| crystal | symmetry | system | functional | remark | result |
|---|---|---|---|---|---|
| TaMo5 | Cmmm | (010) surface, 13.5 Å film | EAM (force field) | - | surface energy per unit area 2.08 J/m² |
| Zr2Al | I4/mcm | neutral N interstitial, 24-atom cell | PBE | - | maximum host-atom displacement 0.113 Å |
| monoclinic GeSi2O6 | C2, #5 | aluminum at the silicon position, substituted fraction x = 1/8 | PET-OMat-S (machine-learned potential) | - | substitutional energy 1.66 eV |
| GeAs | - | Al substituting for Ge (site 3 of 3) in a sheet, 8.33% Al | rev-vdW-DF2 | - | WF 5.27 eV |
| orthorhombic SnGeSe2 | Pmc21, #26 | ultrathin sheet, 2-layer | LDA | doubtful | electron affinity (EA) 4.29 eV |
| Ga2TeSe | P3m1 | sheet, 3 layers | PBE+D3(BJ) | - | mean nearest-neighbour distance 2.513 Å; distance between the outermost atomic planes 21.04 Å; mean layer spacing 8.072 Å |
| monoclinic NaLiSb2Se4 | Cm, #8 | (010) surface plane, d_slab = 14.3 Å | PBEsol | - | ionisation energy 4.84 eV |
| rhombohedral Ta2VB6 | R-3m, #166 | neutral vanadium vacancy, 36 atoms per supercell | r2SCAN | - | electronic DOS in a window of about ±0.4 eV centered on the Fermi energy 0.317 states/eV per atom |